monoclinic zinc phosphorus triselenide in C2/m
functional: r2SCAN+rVV10
dE_g/dP: 45.8 meV/GPa
calculated volume deformation potential of the band gap a_V: -1.19 eV
calculated direct band gap deformation potential ∂E_g,dir/∂ln V: 0.78 eV
bulk modulus: 25.9 GPa

trigonal BaCo2(PO4)2 in P-3
functional: r2SCAN+U
dE_g/dP: -6.8 meV/GPa
calculated volume deformation potential of the band gap a_V: 0.54 eV
calculated direct band gap deformation potential ∂E_g,dir/∂ln V: 0.41 eV
volume scaling exponent of the magnetic moment: 0.02
bulk modulus: 78.3 GPa

monoclinic ZnAu2F8 in C2/m
functional: r2SCAN+rVV10
dE_g/dP: -55.8 meV/GPa
calculated volume deformation potential of the band gap a_V: 2.25 eV
calculated direct band gap deformation potential ∂E_g,dir/∂ln V: 2.29 eV
bulk modulus: 40.3 GPa

tetragonal Cs3Cd2F7 in I4/mmm
functional: DFT (r2SCAN)
dE_g/dP: 33.2 meV/GPa
calculated volume deformation potential of the band gap a_V: -1.54 eV
calculated direct band gap deformation potential ∂E_g,dir/∂ln V: -4.96 eV
bulk modulus: 46.4 GPa

hexagonal Sr3Ca2P3 in P63/mcm
functional: r2SCAN+rVV10
dE_g/dP: 49.0 meV/GPa
calculated volume deformation potential of the band gap a_V: -2.14 eV
calculated direct band gap deformation potential ∂E_g,dir/∂ln V: -0.06 eV
volume scaling exponent of the magnetic moment: 0.02
bulk modulus: 43.6 GPa

rhombohedral BiAlO3 in R3m
functional: DFT (r2SCAN)
dE_g/dP: -9.1 meV/GPa
calculated volume deformation potential of the band gap a_V: 1.18 eV
calculated direct band gap deformation potential ∂E_g,dir/∂ln V: 3.25 eV
bulk modulus: 130 GPa

MgO in Ibam
functional: DFT (r2SCAN)
dE_g/dP: 31.8 meV/GPa
calculated volume deformation potential of the band gap a_V: -3.98 eV
calculated direct band gap deformation potential ∂E_g,dir/∂ln V: -3.98 eV
bulk modulus: 125 GPa
observed: MgO (Fm-3m): bulk modulus 162.8 GPa (298 K, isothermal)

orthorhombic SrLaCoO4 in Cmcm
functional: r2SCAN+U
dE_g/dP: -0.4 meV/GPa
calculated volume deformation potential of the band gap a_V: 0.07 eV
calculated direct band gap deformation potential ∂E_g,dir/∂ln V: 0.04 eV
bulk modulus: 162 GPa

rhombohedral Co10Ge3O16 in R-3m
functional: r2SCAN+U
dE_g/dP: 23.1 meV/GPa
calculated volume deformation potential of the band gap a_V: -4.22 eV
calculated direct band gap deformation potential ∂E_g,dir/∂ln V: -3.81 eV
volume scaling exponent of the magnetic moment: 0.07
bulk modulus: 182 GPa

monoclinic Cs4SnGeS6 in Cm
functional: r2SCAN+rVV10
dE_g/dP: 18.3 meV/GPa
calculated volume deformation potential of the band gap a_V: -0.31 eV
calculated direct band gap deformation potential ∂E_g,dir/∂ln V: -1.03 eV
bulk modulus: 17.0 GPa

rhombohedral Mn2Fe3V(PO4)6 in R3
functional: r2SCAN+U
dE_g/dP: -41.5 meV/GPa
calculated volume deformation potential of the band gap a_V: 5.59 eV
calculated direct band gap deformation potential ∂E_g,dir/∂ln V: 5.70 eV
volume scaling exponent of the magnetic moment: 0.08
bulk modulus: 135 GPa

trigonal Sr3HfTi2O9 in P-3m1
functional: DFT (r2SCAN)
dE_g/dP: 14.7 meV/GPa
calculated volume deformation potential of the band gap a_V: -2.68 eV
calculated direct band gap deformation potential ∂E_g,dir/∂ln V: -3.03 eV
bulk modulus: 182 GPa

orthorhombic calcium magnesium silicide in Pnma
functional: DFT (r2SCAN)
dE_g/dP: -16.1 meV/GPa
calculated volume deformation potential of the band gap a_V: 0.85 eV
calculated direct band gap deformation potential ∂E_g,dir/∂ln V: 1.83 eV
bulk modulus: 53.2 GPa

monoclinic Mn5SnO8 in C2
functional: r2SCAN+U
dE_g/dP: -1.0 meV/GPa
calculated volume deformation potential of the band gap a_V: 0.15 eV
calculated direct band gap deformation potential ∂E_g,dir/∂ln V: 0.73 eV
volume scaling exponent of the magnetic moment: 0.17
bulk modulus: 142 GPa

orthorhombic La2InSbO7 in Imma
functional: DFT (r2SCAN)
dE_g/dP: 41.8 meV/GPa
calculated volume deformation potential of the band gap a_V: -6.86 eV
calculated direct band gap deformation potential ∂E_g,dir/∂ln V: -6.86 eV
bulk modulus: 164 GPa

triclinic Cu4Mo5O17 in P-1
functional: DFT (r2SCAN)
dE_g/dP: -19.7 meV/GPa
calculated volume deformation potential of the band gap a_V: 1.64 eV
bulk modulus: 82.9 GPa

TiNbO4 in C2/m
functional: r2SCAN+U
dE_g/dP: -28.5 meV/GPa
calculated volume deformation potential of the band gap a_V: 4.70 eV
calculated direct band gap deformation potential ∂E_g,dir/∂ln V: 4.74 eV
volume scaling exponent of the magnetic moment: 0.58
bulk modulus: 165 GPa

trigonal SrCoAsO6 in P312
functional: r2SCAN+U
dE_g/dP: -2.1 meV/GPa
calculated volume deformation potential of the band gap a_V: 0.23 eV
calculated direct band gap deformation potential ∂E_g,dir/∂ln V: 0.32 eV
volume scaling exponent of the magnetic moment: 0.54
bulk modulus: 110 GPa

CuPtWO6 in Pc
functional: DFT (r2SCAN)
dE_g/dP: -12.7 meV/GPa
calculated volume deformation potential of the band gap a_V: 2.60 eV
calculated direct band gap deformation potential ∂E_g,dir/∂ln V: 2.55 eV
volume scaling exponent of the magnetic moment: -0.03
bulk modulus: 205 GPa

rhombohedral MnSc2SnO6 in R3
functional: r2SCAN+U
dE_g/dP: -2.2 meV/GPa
calculated volume deformation potential of the band gap a_V: 0.39 eV
calculated direct band gap deformation potential ∂E_g,dir/∂ln V: 0.39 eV
volume scaling exponent of the magnetic moment: 0.04
bulk modulus: 173 GPa

sulvanite copper niobium selenide in P-43m
functional: DFT (r2SCAN)
dE_g/dP: -11.3 meV/GPa
calculated volume deformation potential of the band gap a_V: 0.43 eV
calculated direct band gap deformation potential ∂E_g,dir/∂ln V: 0.64 eV
bulk modulus: 38.3 GPa

monoclinic LuTiO3 in Cc
functional: r2SCAN+U
dE_g/dP: -13.9 meV/GPa
calculated volume deformation potential of the band gap a_V: 2.31 eV
calculated direct band gap deformation potential ∂E_g,dir/∂ln V: 1.41 eV
bulk modulus: 166 GPa

CaFe2O4-type BaHo2O4
functional: DFT (r2SCAN)
remark: 4f levels left out
dE_g/dP: 3.1 meV/GPa
calculated volume deformation potential of the band gap a_V: -0.40 eV
calculated direct band gap deformation potential ∂E_g,dir/∂ln V: -0.40 eV
bulk modulus: 129 GPa

orthorhombic MgScGaS4 in Imma
functional: DFT (r2SCAN)
dE_g/dP: -2.1 meV/GPa
calculated volume deformation potential of the band gap a_V: 0.17 eV
calculated direct band gap deformation potential ∂E_g,dir/∂ln V: 0.17 eV
bulk modulus: 82.8 GPa